fluorinated α-Al2O3(0001), with 15.3 F per nm², reaction AlI* + 2 F* → Al vacancy + AlF2I(g) at a top Al atom (originally bonded to 3 O and 3 F), 1.37 nm² cell by r2SCAN+rVV10 (remark: not checked against measurements) => energy cost of releasing the etch product from the surface into the gas phase 3.25 eV
α-AlF3(11-20), reaction Al(acac)2* + F* → Al vacancy + AlF(acac)2(g) at a top Al atom (originally bonded to 5 F), 1.39 nm² cell by r2SCAN+rVV10 (remark: not checked against measurements; a state may be metastable) => energy cost of releasing the etch product from the surface into the gas phase 5.05 eV